First-principles data

formula & system & method & remark & result \\
\hline
clean (101)-oriented anatase-type TiO2 surface & surface Ti atom (bonded to 5 O, and to Cl of the adsorbate; 0.8 Å below the adsorbate-free surface's top heavy atom; one of 2 alike) beside intact adsorbed SiH2Cl2, coverage 0.86 per nm² & PBEsol ΔSCF on r²SCAN+rVV10 geometries & its lab check passed, but had no case like this; its calibration, in a metal, may not carry over; at best metastable, as a reacted form is lower; less sure for a transition metal in a compound & Ti 2p3/2 binding energy (referenced to the vacuum level of the adsorbate-free surface, calibrated to one measured line) 462.88 eV \\
bare TiN(100) & surface Ti atom (bonded to 5 N, and to N of the adsorbate; level with the adsorbate-free surface's top heavy atom; one of 3 alike) beside the adsorbed product of the step W(NtBu)2(NMe2)2 → W(NtBu)2(NMe2)* + NMe2*, coverage 0.86 per nm² & PBEsol ΔSCF on r²SCAN+rVV10 geometries & its lab check passed, but had no case like this; its calibration, in a metal, may not carry over; the product may have lower forms & Ti 2p3/2 core-level binding energy (CLBE, Fermi-level reference, aligned to one measured peak) 454.93 eV \\
TiN(111)/Hf0.5Zr0.5O2/TiN(111) heterostructure with an orthorhombic Hf0.5Zr0.5O2 layer & Ti atom (bonded to 2 O at 1.97 to 2.16 Å, 2 N at 1.99 to 2.05 Å and 1 F at 2.22 Å; bonded to the added F; in the electrode's outer plane that the polarization points towards) at F on O's site (1.1 Å outside the electrode's outer plane that the polarization points towards) in a stack & LAK ΔSCF on r²SCAN geometries & atoms' shifts narrowly missed their lab check; one small model of the interface; includes a wider rearrangement of the stack; atoms move off their sites; the stack's own moments are left out & Ti 2p3/2 XPS peak position in binding energy (EF = 0, calibrated to one measured peak) 454.52 eV; ΔBE of Ti 2p (reference: mean line inside the electrode, defect absent) -0.47 eV \\